{"compound": "near-interfacial V_O in an amorphous HfO₂/InGaZn₄O₇ bilayer, both layers amorphous", "system": "z = 0.6 Å into a-InGaZn₄O₇ (z = 0 at interface 1), bonding neighbors: 1 Ga, 1 Hf, 1 Zn", "method": "hybrid DFT (HSE06)", "remark": "one site in one model; one charge is only metastable; the glass itself may hold the carrier; not converged with the cell's size; this method missed its lab check", "transition level above valence band of amorphous InGaZn4O7 (+1/0) [eV]": 2.52, "transition level below conduction band of amorphous InGaZn4O7 (+1/0) [eV]": -0.05, "transition level above valence band of amorphous HfO2 (+1/0) [eV]": 2.23, "transition level below conduction band of amorphous HfO2 (+1/0) [eV]": 3.33}